At the r2SCAN+U level, CrFeMgO₄ (P4₁22, No. 91) shows a highest phonon frequency of 727 cm-1, a mean phonon frequency of 404 cm-1, a Debye temperature of the mean phonon frequency of 774 K, a widest phonon gap of 10 cm-1, a zero point energy of 75.1 meV/atom and an isochoric specific heat at 298 K of 0.646 J/(g K).
At the r2SCAN+SOC level, mobile holes (h⁺) in LiB₁₃C₂ (Imma, No. 74) shows a Seebeck coefficient at 300 K (doping 1e+18 per cm³) of 535 μV/K, a Seebeck coefficient at 300 K (doping 1e+19 per cm³) of 337 μV/K, a Seebeck coefficient at 300 K (doping 1e+20 per cm³) of 146 μV/K and a Seebeck coefficient at 300 K (doping 1e+21 per cm³) of 64 μV/K.
According to DFT-r2SCAN, potassium neodymium double tungstate (KNdW₂O₈) (C2/m, No. 12) (temperature: 600 K) has a median free path (heat carriers) of 12 nm, a median speed (heat carriers) of 2.3 km/s and a median lifetime (heat carriers) of 4.0 ps.
According to r2SCAN and r2SCAN+rVV10, BiSbS₃ (Pnma, No. 62) has a highest polar longitudinal frequency of 332 cm-1.